- Mn2Ge3S2Se3 (No. 160), under 0.5 GPa pressure: DFT-PBEsol (remark: without LO-TO splitting) highest Γ-point phonon frequency 245 cm⁻¹
- ordered Mg0.25Hg0.25Zn0.5Se (No. 115), biaxial ε_∥ = -1.5%, (001) plane: PET-OMat-S (machine-learned potential) frequency of the lowest Γ-point optical mode (negative values denote imaginary frequencies) 29.54 cm⁻¹
- CsKCdO2 (C2/m): MACE-MPA-0 (machine-learned potential) G_VRH 13.52 GPa, E_VRH 33.70 GPa, Poisson's ratio (Voigt–Reuss–Hill average) 0.247, v_L (polycrystal) 2.968 km s⁻¹, isotropic aggregate V_S 1.721 km s⁻¹, Debye temperature Θ_D from the average sound velocity 199.9 K
- MnPdCuGe2 (No. 119): N12 formation enthalpy -0.02 eV atom⁻¹
- CuAg3Br4 (No. 215): MS0 hole effective mass m_h* harmonically averaged over directions 0.843 m₀, formation energy referenced to the F-43m phases of CuBr and AgBr 2.991 meV per atom
- MnCoF6 (R-3): hybrid DFT (HSE06) (remark: not the ground state) computed band gap E_g 2.65 eV
- ordered GeBiTe1.5Se1.5 (No. 8): r2SCAN+D3(BJ) formation enthalpy -0.28 eV atom⁻¹
- SrTiPt2Ga (No. 119), biaxial ε_∥ = -1.5%, (001) plane: DFT (r2SCAN) unit cell dimension a 4.106 Å, length of lattice vector c 11.76 Å, theoretical density 9.972 g/cc, avg. NN distance r_NN 2.710 Å, min. Ga–1NN distance 2.585 Å, longest center-to-vertex distance in the Ga coordination polyhedron 2.585 Å